Calculated properties

| compound | case | functional | remark | result |
|---|---|---|---|---|
| free-standing (011) slab of monoclinic (P21/c) HfO2 with 8 cation layers | Cl substituted for O at 2 Cl per O, 1 O replaced per 37 Å² on each face | r2SCAN+rVV10 | not checked against measurements | relative change in interlayer spacing from the bulk value for cation layers 1 and 2 (layer 1 at the surface, mean of the two faces) -4.1 %; relative change in interlayer spacing from the bulk value for cation layers 2 and 3 (layer 1 at the surface, mean of the two faces) 0.7 %; relative change in interlayer spacing from the bulk value for cation layers 3 and 4 (layer 1 at the surface, mean of the two faces) -0.3 %; relative change in interlayer spacing from the bulk value for cation layers 4 and 5 (layer 1 at the surface, mean of the two faces) 0.8 % |
| amorphous SiO2 with 4.1 Si-CH3 per nm² | C atom (in C5H2F6O2; bonded to 2 C and O) of reacted hexafluoroacetylacetone (enol) (turned into C6H5F6O2 (with CH3 from the slab, on Si)), coverage 0.69 per nm² | PBEsol ΔSCF on r2SCAN+rVV10 geometries | its lab check passed, but had no case like this; one small patch, and a learned potential made the glass; other products may be lower | C 1s XPS binding energy referred to the vacuum level of the surface before adsorption and calibrated to a single measured peak 291.96 eV |
| the reaction SiCl2N(C(CH3)(NCH(CH3)2))(CH(CH3)2)* → iPr-amd* + SiCl2* on Co/Si-terminated CoSi(100) | iPr-amd: N,N'-diisopropylacetamidinate | optB88-vdW//rev-vdW-DF2 | not checked against measurements | reaction energy E_rxn, non-interacting separate adsorbates -0.03 eV |
| reaction TiCp(NH)Cl2* → TiCpCl2* + NH* on N/Ti-terminated TiN(100) | - | RPBE//rev-vdW-DF2 | a lower path, on which other bonds change too, may exist; a much lower path may exist | activation barrier relative to the adsorbed reactant 2.66 eV |
| Ru(0001), with a quarter layer of O in hcp hollows (2×2) | surface Ru atom (bonded to 9 Ru, and to Si of the adsorbate; 1.2 Å below the adsorbate-free surface's top heavy atom) beside reacted SiCl4 (split into Cl2Si (on O and Ru) and 2 × Cl (on Ru)), coverage 0.99 per nm² | r2SCAN ΔSCF on r2SCAN+rVV10 geometries | its lab check passed, but had no case like this; other products may be lower | Ru 3d5/2 BE (vs. E_F, one-point calibration to experiment) 279.70 eV; Ru 3d5/2 binding energy shift relative to the substrate peak -0.30 eV; initial-state Ru 3d5/2 chemical shift referenced to the substrate signal -0.39 eV; screening component of the substrate-referenced ruthenium 3d5/2 binding-energy shift 0.09 eV |
| SiClI_ads → SiI_ads + Cl_ads on silicon-terminated NbSi2(10-12) | - | harmonic transition-state theory on optB88-vdW//rev-vdW-DF2 | the same calculation in rev-vdW-DF2 missed its lab check on barriers; a pose with a barely broken bond is lower | log10 of the reverse rate coefficient in s⁻¹ per surface site at 300 °C, for unit coverages of the reacting species 2.9 |
| the gas-phase dissociation AsH2Ph → AsH2 + Ph | - | PBE0-D3(BJ)//ωB97X-D3(BJ) | not checked against measurements | bond dissociation energy at 0 K 3.05 eV |
| gas-phase ion-pair formation e⁻ + AlMe2(NMe2) → AlMe(NMe2)⁺ + CH3⁻ + e⁻ | - | r2SCAN-D4//ωB97X-D3(BJ) | not checked against measurements | 0 K thermochemical limit for the reaction 9.80 eV |
| monoclinic (P21/c) ZrO2 with C on 12.5% of the cation sites | stress-free, one quasi-random Zr28C4O64 cell | HSE | not checked against measurements | ε_∞ (mean) 4.17 |
| clean Si(001)-2×1, strained by +3.0% in its plane, with its top layer of Bi | reaction 2 Bi (top layer) → Bi2(g) + a dimer vacancy (desorption of a group V dimer) at the two atoms of one dimer (bare Bi and bare Bi), 2.51 nm² cell | RPBE//r2SCAN+rVV10 | not checked against measurements; for the first to leave a perfect terrace; its electronic state is in doubt; no saddle was found | reaction barrier 3.07 eV |
| gaseous MoCpH(CO)2 | name: dicarbonyl(cyclopentadienyl)hydridomolybdenum | binary-encounter-Bethe (BEB) theory on Hartree-Fock orbitals with an ωB97M-V threshold | not checked against measurements; Hartree-Fock's electronic state may differ from DFT's; a ground state's spin is unsure | total electron impact ionisation cross-section at 8 eV 0.127 Å²; total electron impact ionisation cross-section at 10 eV 0.800 Å²; total electron impact ionisation cross-section at 12 eV 2.08 Å²; total electron impact ionisation cross-section at 15 eV 4.02 Å²; total electron impact ionisation cross-section at 20 eV 7.99 Å²; total electron impact ionisation cross-section at 30 eV 14.5 Å² |
| amorphous In-Ga-Zn oxide (In:Ga:Zn = 10:1:1) | In atom (bonded to 6 O; 3.89 Å from the defect) at an O vacancy holding two H (charge +2; as one H on metal and a hydroxyl; the missing O was bonded to 3 In and 1 Zn; nearest metals In at 1.9 Å, In at 2.3 Å, Zn at 2.6 Å, In at 2.8 Å and In at 3.4 Å) | HSE06 on r2SCAN geometries | such values missed their lab check, which had only other elements; a learned potential made the glass | ¹¹⁵In NMR quadrupolar coupling parameter C_Q -208 MHz |
| bare monoclinic HfO2(-111) | reaction Hf(CF3COO)* + CF3COOH(g) → Hf(CF3COO)2* + H* (on O) at a top Hf atom (originally bonded to 6 O), 1.31 nm² cell | ωB97M-V//r2SCAN+rVV10 | not checked against measurements; a state may be metastable | ΔE_uptake of the ligand -2.12 eV |
| amorphous Al2O3 with 7.2 OH per nm² | reaction O-H* + MoO2Cl2 → O-MoO2Cl* + HCl at a full inhibitor layer of trichloro(propyl)silane (bound by Si(nPr)Cl3 + H* → SiC3H7Cl2* + HCl; 2.7 per nm²), 1.11 nm² cell, gas at 10 Pa | transition-state theory on optB88-vdW//r2SCAN+rVV10 | not checked against measurements; from a constrained structure, not a true saddle; one patch of a glass that a learned potential made; the slab has a lower form; with estimated vibrations | Arrhenius E_a of the reaction from the adsorbed state at 400 °C 1.05 eV; log10 of the surface reaction rate constant relative to the adsorbed state, k in s⁻¹, T = 400 °C 3.5; base-10 logarithm of the reactive sticking coefficient, 400 °C -7.5 |
| GaAs (F-43m) with Be replacing 3.12% of the Ga atoms (6.9×10²⁰ cm⁻³) | neutral dopants in a periodic supercell, lattice constants fixed at the undoped r2SCAN values, -43m site symmetry | r²SCAN | not checked against measurements | mean NN distance d_NN of Be 2.299 Å; Be displacement from the substitutional site 0.00 Å; average bond length of the replaced host atom before doping 2.454 Å |
| amorphous TiO2 with 4.1 OH per nm² | reaction C6H11O* + H2O → C6H12O + OH* at a full inhibitor layer of 3-hexyne (bound by hexyne + H* → C6H11*; 2.7 per nm²), 1.46 nm² cell | r2SCAN+rVV10 | this method missed its lab check on layers' densities and losses; one patch of a glass that a learned potential made | activation barrier from the adsorbed state 0.91 eV; ΔE_TS (vs. separated reactants) 0.02 eV; reaction energy from the separated reactants to the adsorbed products -0.22 eV; ΔE_rxn (separated reactants → separated products) 0.43 eV; energy of desorption of the volatile product 0.65 eV |